- gaseous BH3(OH2), name: aquatrihydridoboron: CCSD(T)//ωB97X-D3(BJ) (remark: not checked against measurements; the ion is at best metastable; a dipole-bound anion wouldn't show in this basis) adiabatic electron affinity (the anion is in loosely held pieces) 0.01 eV
- gaseous SiF3(OPh), name: trifluoro(phenoxy)silane: r²SCAN-D4//ωB97X-D3(BJ) (remark: not checked against measurements; the ion is at best metastable) adiabatic electron affinity -0.10 eV, anion vertical detachment energy 2.39 eV